Within r2SCAN+rVV10, GeSbS (C2/m) is found to have a D(E$_F$) with spin-orbit interaction of 0.17 per eV per atom.
Within r2SCAN meta-GGA, Nb3WMo4 (P4/mmm) is found to have a D(E$_F$) with spin-orbit interaction of 0.52 per eV per atom.
La3NiRh2Sn3 (P-62m) was studied in r2SCAN meta-GGA, where its D(E$_F$) with spin-orbit interaction equals 0.51 per eV per atom.
Within r2SCAN meta-GGA, SnPd$_{12}$La$_4$ (Im$\bar{3}$m) is found to have a D(E$_F$) with spin-orbit interaction of 0.30 per eV per atom.
Within r2SCAN meta-GGA, In$_3$Pt$_2$Ca$_3$ (P$\bar{6}$2m) is found to have a D(E$_F$) with spin-orbit interaction of 0.61 per eV per atom.
Ni15PtAl4 (P4/mmm) was studied in r2SCAN meta-GGA, where its D(E$_F$) with spin-orbit interaction equals 0.78 per eV per atom and its binding energy per atom relative to free atoms (SOC included) equals 4.74 eV per atom.
Within r2SCAN meta-GGA, Pt$_2$Rh$_8$Cr (C2/m) is found to have a D(E$_F$) with spin-orbit interaction of 1.09 per eV per atom and a binding energy per atom relative to free atoms (SOC included) of 5.15 eV per atom.
Within r2SCAN meta-GGA, TiRhBiO$_6$ (P312) is found to have a D(E$_F$) with spin-orbit interaction of 0.30 per eV per atom.
Cu$_4$IrTa (F$\bar{4}$3m) was studied in r2SCAN meta-GGA, where its D(E$_F$) with spin-orbit interaction equals 0.16 per eV per atom and its binding energy per atom relative to free atoms (SOC included) equals 5.09 eV per atom.
Within r2SCAN meta-GGA, Zn$_6$Cu$_6$Hf (Immm) is found to have a D(E$_F$) with spin-orbit interaction of 0.43 per eV per atom and a binding energy per atom relative to free atoms (SOC included) of 3.07 eV per atom.
CrTh2N3 (Immm) was studied in r2SCAN meta-GGA, where its D(E$_F$) with spin-orbit interaction equals 0.12 per eV per atom.
Cu$_2$BiF$_8$ (I422) was studied in r2SCAN meta-GGA, where its D(E$_F$) with spin-orbit interaction equals 0.31 per eV per atom.
Within r2SCAN meta-GGA, Fe$_5$TaZr$_4$ (P4/mmm) is found to have a D(E$_F$) with spin-orbit interaction of 0.47 per eV per atom and a binding energy per atom relative to free atoms (SOC included) of 5.32 eV per atom.
BiCu2Se3 (C2/m) was studied in r2SCAN+rVV10, where its D(E$_F$) with spin-orbit interaction equals 0.64 per eV per atom.
Within r2SCAN meta-GGA, Mg3RhAu (Cmcm) is found to have a D(E$_F$) with spin-orbit interaction of 0.36 per eV per atom.
Within r2SCAN meta-GGA, AgPt$_9$Hf$_2$ (P4/mmm) is found to have a D(E$_F$) with spin-orbit interaction of 0.70 per eV per atom.
Within r2SCAN meta-GGA, BiAg$_5$Pd$_6$ (Immm) is found to have a D(E$_F$) with spin-orbit interaction of 0.29 per eV per atom.
Hf$_6$GeSb$_2$ (P$\bar{6}$2m) was studied in r2SCAN meta-GGA, where its D(E$_F$) with spin-orbit interaction equals 0.33 per eV per atom.
SnTi$_3$O (Pm$\bar{3}$m) was studied in r2SCAN meta-GGA, where its D(E$_F$) with spin-orbit interaction equals 0.74 per eV per atom.
OsFeTlO$_6$ (P312) was studied in r2SCAN+U, where its D(E$_F$) with spin-orbit interaction equals 0.33 per eV per atom.
Pt$_5$Mn$_2$Hf (I4/mmm) was studied in r2SCAN meta-GGA, where its D(E$_F$) with spin-orbit interaction equals 0.32 per eV per atom and its binding energy per atom relative to free atoms (SOC included) equals 5.67 eV per atom.
Within r2SCAN meta-GGA, Ir$_2$VTaCa (I$\bar{4}$m2) is found to have a D(E$_F$) with spin-orbit interaction of 0.66 per eV per atom and a binding energy per atom relative to free atoms (SOC included) of 5.93 eV per atom.
Within r2SCAN meta-GGA, LaPt2Ge (Pnma) is found to have a D(E$_F$) with spin-orbit interaction of 0.26 per eV per atom.
Within r2SCAN meta-GGA, Pa$_2$LuO$_6$ (Immm) is found to have a D(E$_F$) with spin-orbit interaction of 0.60 per eV per atom.